DFT results

compound	method	remark	result
a-(Zr₀.₇₂Si₀.₂₈)O₂	r2SCAN+rVV10	a learned potential made the glass; this method failed its lab check; its conductivities tend to be low	Allen-Feldman thermal conductivity at 100 K 0.434 W m⁻¹ K⁻¹; Allen-Feldman thermal conductivity at 150 K 0.609 W m⁻¹ K⁻¹; Allen-Feldman thermal conductivity at 200 K 0.734 W m⁻¹ K⁻¹; Allen-Feldman thermal conductivity at 250 K 0.822 W m⁻¹ K⁻¹; Allen-Feldman thermal conductivity at 400 K 0.965 W m⁻¹ K⁻¹; Allen-Feldman thermal conductivity at 500 K 1.01 W m⁻¹ K⁻¹
a-SnAs₅SbTe₃	r2SCAN+rVV10	a learned potential made the glass; this method failed its lab check; its conductivities tend to be low	Allen-Feldman thermal conductivity at 100 K 0.144 W m⁻¹ K⁻¹; Allen-Feldman thermal conductivity at 150 K 0.150 W m⁻¹ K⁻¹; Allen-Feldman thermal conductivity at 200 K 0.153 W m⁻¹ K⁻¹; Allen-Feldman thermal conductivity at 250 K 0.154 W m⁻¹ K⁻¹; Allen-Feldman thermal conductivity at 400 K 0.155 W m⁻¹ K⁻¹; Allen-Feldman thermal conductivity at 500 K 0.156 W m⁻¹ K⁻¹
amorphous silicon-oxygen-hydrogen (85 at.% Si, 9 at.% O and 6 at.% H, density 2.171 g/cm³)	r2SCAN+rVV10	a learned potential made the glass; this method failed its lab check; its conductivities tend to be low	Allen-Feldman thermal conductivity at 100 K 0.399 W m⁻¹ K⁻¹; Allen-Feldman thermal conductivity at 150 K 0.519 W m⁻¹ K⁻¹; Allen-Feldman thermal conductivity at 200 K 0.586 W m⁻¹ K⁻¹; Allen-Feldman thermal conductivity at 250 K 0.625 W m⁻¹ K⁻¹; Allen-Feldman thermal conductivity at 400 K 0.676 W m⁻¹ K⁻¹; Allen-Feldman thermal conductivity at 500 K 0.690 W m⁻¹ K⁻¹
amorphous Si74Y15Ca11 oxynitride with 48% N	r2SCAN+rVV10	a learned potential made the glass; this method failed its lab check; its conductivities tend to be low	Allen-Feldman thermal conductivity at 100 K 0.408 W m⁻¹ K⁻¹; Allen-Feldman thermal conductivity at 150 K 0.599 W m⁻¹ K⁻¹; Allen-Feldman thermal conductivity at 200 K 0.739 W m⁻¹ K⁻¹; Allen-Feldman thermal conductivity at 250 K 0.841 W m⁻¹ K⁻¹; Allen-Feldman thermal conductivity at 400 K 1.02 W m⁻¹ K⁻¹; Allen-Feldman thermal conductivity at 500 K 1.08 W m⁻¹ K⁻¹
a-Al-Si-Y-P-O (cation ratio Al:Si:Y:P = 30:30:26:14)	r2SCAN+rVV10	a learned potential made the glass; this method failed its lab check; its conductivities tend to be low	Allen-Feldman thermal conductivity at 100 K 0.395 W m⁻¹ K⁻¹; Allen-Feldman thermal conductivity at 150 K 0.539 W m⁻¹ K⁻¹; Allen-Feldman thermal conductivity at 200 K 0.639 W m⁻¹ K⁻¹; Allen-Feldman thermal conductivity at 250 K 0.710 W m⁻¹ K⁻¹; Allen-Feldman thermal conductivity at 400 K 0.833 W m⁻¹ K⁻¹; Allen-Feldman thermal conductivity at 500 K 0.875 W m⁻¹ K⁻¹
a-In-Ga-Hf-O (cation ratio In:Ga:Hf = 64:23:13)	r2SCAN+rVV10	a learned potential made the glass; this method failed its lab check; its conductivities tend to be low	Allen-Feldman thermal conductivity at 600 K 0.892 W m⁻¹ K⁻¹
a-Si-Al-Hf-O (cation ratio Si:Al:Hf = 50:29:21)	r2SCAN+rVV10	a learned potential made the glass; this method failed its lab check; its conductivities tend to be low	Allen-Feldman thermal conductivity at 100 K 0.353 W m⁻¹ K⁻¹; Allen-Feldman thermal conductivity at 150 K 0.498 W m⁻¹ K⁻¹; Allen-Feldman thermal conductivity at 200 K 0.606 W m⁻¹ K⁻¹; Allen-Feldman thermal conductivity at 250 K 0.686 W m⁻¹ K⁻¹; Allen-Feldman thermal conductivity at 400 K 0.831 W m⁻¹ K⁻¹; Allen-Feldman thermal conductivity at 500 K 0.883 W m⁻¹ K⁻¹
amorphous silicon-antimony-tellurium-selenium (12 at.% Si, 19 at.% Sb, 28 at.% Te and 41 at.% Se)	r2SCAN+rVV10	a learned potential made the glass; this method failed its lab check; its conductivities tend to be low	Allen-Feldman thermal conductivity at 100 K 0.120 W m⁻¹ K⁻¹; Allen-Feldman thermal conductivity at 150 K 0.126 W m⁻¹ K⁻¹; Allen-Feldman thermal conductivity at 200 K 0.128 W m⁻¹ K⁻¹; Allen-Feldman thermal conductivity at 250 K 0.130 W m⁻¹ K⁻¹; Allen-Feldman thermal conductivity at 400 K 0.131 W m⁻¹ K⁻¹; Allen-Feldman thermal conductivity at 500 K 0.132 W m⁻¹ K⁻¹